First-principles data

With HSE06 hybrid DFT, we obtain for HfTaCu (space group P4/mmm) (remark: without LO-TO splitting) a highest-frequency Γ mode without LO–TO splitting of 182 cm-1.
Calculations on LiKTe (space group P4/nmm) with LC-ωPBE yield a calculated E_g of 7.84 eV.
With r2SCAN+D3(BJ), we obtain for Bi6S2Se2Te5 (space group C2/m) a calculated direct gap E_g,dir of 0.839 eV.
With DFT (PBEsol), we obtain for Cu2AlNi (space group I-4m2) a lowest ω_opt(Γ) (< 0 if imaginary) of 170.0 cm-1, a phonon-limited basal-plane resistivity at 300 K of 6.765 uOhm cm, a phonon-limited resistivity along the c axis at 300 K of 4.421 uOhm cm, an electron-phonon coupling strength λ of 0.229 and a mean free path of electrons at 300 K of 14.90 nm.
With r2SCAN meta-GGA, we obtain for dihafnium nitride (Hf2N) (space group I41/amd) a density of electronic states g(E) within roughly 0.2 eV on either side of the Fermi level of 0.409 states/eV per atom, an isotropically averaged Drude plasma energy of 3.659 eV, an ω_p ∥ c of 4.082 eV, a product of resistivity and electron mean free path, averaged over directions of 17.08 10⁻¹⁶ Ω m², a (ρλ)_ab of 17.05 10⁻¹⁶ Ω m² and a product of resistivity and electron mean free path along the c direction of 17.15 10⁻¹⁶ Ω m².
With r2SCAN meta-GGA, we obtain for HfAl2ZnN4 (space group I-42m) a volume of 11.8 Å³/atom.
With MACE-MPA-0 (machine-learned potential), we obtain for Sc2TiC2 (space group C2/c) a G_H of 79.59 GPa, an E_VRH of 195.3 GPa, a Poisson's ratio from the Hill-averaged bulk and shear moduli of 0.227, an aggregate compressional wave velocity V_P of 7.755 km s⁻¹, a S-wave velocity of the polycrystalline material of 4.608 km s⁻¹ and a Debye characteristic temperature from elastic data of 625.3 K.
With HSE06 hybrid DFT, we obtain for D022 niobium trialuminide (space group I4/mmm) a density of electronic states g(E) within roughly 0.4 eV on either side of the Fermi level of 0.117 states/eV per atom and a maximum zone-centre vibrational frequency of the computational cell of 365.3 cm-1.